DFT results

Fe9Al2Ga in P-3m1 | PBEsol+DMFT | largest long-lived d-shell local moment in the paramagnetic state 1.731 μB | maximum instantaneous local moment of a d shell 2.297 μB
C12H12Cl4CuN2 in P-1 | PBEsol+DMFT | largest long-lived d-shell local moment in the paramagnetic state 0.767 μB | maximum instantaneous local moment of a d shell 0.888 μB